Relaxed structures from a DFT study of the aqueous equilibrium [Pt(CH3N5)(OH)(H2O)2]⁺ ⇌ [Pt(CH2N5)(OH)(H2O)2] + H⁺; ligand, in any protonation state: 5-aminotetrazolate

They can include metastable forms and fragments. Learned potentials proposed many of the starting structures.

A dissolved species (1 C, 7 H, 5 N, 3 O and 1 Pt atoms, singlet), relaxed in B3LYP-D4 in a continuum of water:
17
pbc="F F F"
Pt 1.297 0.323 0.584
N -1.323 0.888 -1.647
C -1.409 -0.153 -0.829
N -0.496 -0.509 0.096
N -0.959 -1.614 0.723
N -2.091 -1.96 0.247
N -2.397 -1.068 -0.721
H -2.043 1.069 -2.338
H -0.454 1.449 -1.57
O 1.077 1.812 -0.738
O 3.084 1.052 1.13
O 1.541 -1.228 1.995
H -3.267 -1.138 -1.251
H 1.88 1.827 -1.282
H 3.197 1.914 0.702
H 1.634 -0.887 2.902
H 0.729 -1.776 1.995

A dissolved species (1 C, 7 H, 5 N, 3 O and 1 Pt atoms, singlet), relaxed in B3LYP-D4 in a continuum of water:
17
pbc="F F F"
Pt -0.23 0.644 -0.768
N 0.512 -2.542 0.498
C 0.165 -1.549 1.357
N -0.166 -0.295 0.982
N -0.521 0.362 2.113
N -0.399 -0.451 3.108
N 0.028 -1.656 2.686
H 0.775 -2.222 -0.44
H 1.029 -3.323 0.892
O -1.294 2.15 0.253
O -0.357 1.649 -2.601
O 0.719 -0.802 -1.759
H -0.885 3.028 0.159
H 0.088 1.124 -3.292
H 1.651 -0.534 -1.799
H 0.09 2.515 -2.598
H -1.205 1.902 1.207

A dissolved species (1 C, 7 H, 5 N, 3 O and 1 Pt atoms, singlet), relaxed in B3LYP-D4 in a continuum of water:
17
pbc="F F F"
Pt 0.205 -0.933 -0.405
N 0.907 1.932 1.523
C -0.142 1.942 0.662
N -0.532 0.887 -0.085
N -1.641 1.284 -0.757
N -1.896 2.507 -0.432
N -0.989 2.961 0.452
H 1.293 2.836 1.779
H 1.559 1.152 1.397
O 0.966 -2.839 -0.821
O -1.411 -1.196 -1.731
O 1.797 -0.678 0.767
H 1.829 -2.946 -0.378
H 0.403 -3.555 -0.474
H -2.021 -1.897 -1.44
H -1.913 -0.344 -1.664
H 1.587 -1.113 1.609

A dissolved species (1 C, 7 H, 5 N, 3 O and 1 Pt atoms, singlet), relaxed in B3LYP-D4 in a continuum of water:
17
pbc="F F F"
Pt 0.598 1.289 0.133
N -1.897 -0.755 -1.221
C -1.013 -1.295 -0.392
N -0.004 -0.652 0.228
N 0.663 -1.563 0.974
N 0.132 -2.716 0.856
N -0.916 -2.581 0.013
H -2.626 -1.32 -1.643
H -1.803 0.257 -1.4
O 1.177 3.211 0.047
O -0.988 1.803 -0.968
O 2.28 0.753 1.292
H -0.758 2.634 -1.411
H 2.326 1.263 2.12
H 2.146 3.234 0.05
H 2.183 -0.184 1.56
H -1.501 -3.378 -0.238

A dissolved species with 12 outer waters (1 C, 31 H, 5 N, 15 O and 1 Pt atoms, singlet), relaxed in B3LYP-D4 in a continuum of water:
53
pbc="F F F"
Pt 1.198 -0.777 0.04
N 1.441 1.504 2.632
C 1.1 1.978 1.386
N 0.942 1.202 0.291
N 0.573 2.038 -0.698
N 0.499 3.235 -0.216
N 0.82 3.247 1.086
H 1.773 2.237 3.257
H 2.094 0.712 2.554
O 1.49 -2.808 -0.256
O -0.278 -1.008 -1.416
O 2.607 -0.802 1.481
H 2.415 -3.048 0.018
H 0.847 -3.304 0.346
H -1.069 -1.429 -0.963
H -0.596 -0.207 -1.935
H 2.186 -1.337 2.184
O 0.887 -2.316 3.343
H 0.304 -1.546 3.556
H 1.102 -2.722 4.196
O -2.754 2.423 0.637
H -2.77 2.584 -0.341
H -2.02 2.963 0.965
O -0.851 1.117 -2.843
H -0.362 0.922 -3.68
H -0.218 1.584 -2.242
O -2.155 -2.115 0.06
H -2.399 -1.361 0.676
H -2.987 -2.448 -0.308
O 0.979 -2.114 -3.685
H 0.517 -1.878 -2.851
H 0.492 -2.877 -4.033
O -0.659 -0.071 3.629
H -0.95 0.204 4.512
H 0.036 0.586 3.358
O -2.667 -0.11 1.713
H -1.96 -0.074 2.397
H -2.668 0.781 1.287
O 4.065 -2.833 0.544
H 3.689 -2.013 0.975
H 4.321 -3.415 1.276
O -0.323 -3.805 1.349
H 0.005 -3.314 2.141
H -1.056 -3.258 0.985
O 0.604 0.275 -5.008
H 0.1 0.147 -5.826
H 0.742 -0.633 -4.641
O -0.99 5.063 -1.703
H -0.369 4.488 -1.184
H -0.495 5.32 -2.496
O -2.795 2.966 -2.061
H -2.22 3.766 -2.027
H -2.217 2.281 -2.463

A dissolved species with 12 outer waters (1 C, 31 H, 5 N, 15 O and 1 Pt atoms, singlet), relaxed in B3LYP-D4 in a continuum of water:
53
pbc="F F F"
Pt 0.106 0.756 0.8
N -1.062 1.076 -2.368
C -1.91 0.561 -1.457
N -1.642 0.375 -0.154
N -2.725 -0.223 0.393
N -3.618 -0.421 -0.501
N -3.14 0.063 -1.662
H -1.472 1.389 -3.246
H -0.366 1.704 -1.933
O 0.309 2.41 -0.322
O 1.88 1.1 1.721
O -0.165 -0.955 1.979
H -3.642 -0.086 -2.582
H 1.256 2.574 -0.506
H 1.949 2.044 1.931
H 0.627 -1.077 2.592
H -0.956 -0.771 2.569
O 2.011 -0.944 3.438
H 2.162 -0.115 2.913
H 2.64 -1.612 3.076
O 2.996 2.802 -1.26
H 3.496 3.523 -0.847
H 3.374 1.979 -0.871
O 0.37 -2.697 -0.301
H 1.34 -2.522 -0.294
H 0.031 -2.172 0.45
O -1.003 4.029 1.349
H -1.767 4.365 0.858
H -0.491 3.475 0.689
O 3.695 -2.855 2.331
H 3.363 -3.745 2.524
H 3.51 -2.715 1.371
O -4.115 -0.538 -4.096
H -5.027 -0.861 -4.15
H -3.54 -1.344 -4.188
O 3.722 0.439 0
H 3.05 0.697 0.713
H 4.59 0.49 0.427
O -2.369 -2.624 -4.168
H -2.717 -3.398 -3.702
H -1.567 -2.35 -3.65
O -2.374 -0.194 3.243
H -2.168 0.766 3.36
H -2.789 -0.238 2.356
O 3.098 -2.188 -0.271
H 3.345 -1.225 -0.251
H 3.606 -2.578 -0.997
O -0.123 -1.781 -2.855
H -0.01 -2.076 -1.917
H -0.201 -0.811 -2.804
O -1.712 2.478 3.53
H -1.488 3.014 2.727
H -2.365 3.008 4.012
